Simulation summary

InB5N4As2 (Cm), neutral B-site vacancy (site 1 of 5), periodic cell with 36 atoms
functional: HSE
theoretical highest occupied to lowest unoccupied eigenvalue gap: 0.000 eV

InGaSb2 (Pmc21), Pb substituting for In, 1 in 8
functional: SCAN+rVV10
theoretical highest occupied to lowest unoccupied eigenvalue gap: 0.000 eV

ordered PbSe0.375Te0.625 (Pmm2), neutral Te-site vacancy (site 3 of 3), periodic cell with 32 atoms
functional: GGA-PBEsol
theoretical highest occupied to lowest unoccupied eigenvalue gap: 0.191 eV

LaPS (Pnma), Si-for-P substitution, 1/8 substitution
functional: optB88-vdW
theoretical highest occupied to lowest unoccupied eigenvalue gap: 0.000 eV